| crystal | space group | system | theory | avg. NN distance rNN [Å] | slab thickness d between the centres of the outermost atoms [Å] | separation of the closest pair of atoms [Å] |
|---|---|---|---|---|---|---|
| Ca₆GaAl (100) | I4/mmm, no. 139 | 13.1 Å thick | r²SCAN | 3.321 | 10.77 | 3.111 |
| RhAl₂ (10-10) | P-62m, no. 189 | 18.4 Å thick | r²SCAN | 2.540 | 16.92 | 2.452 |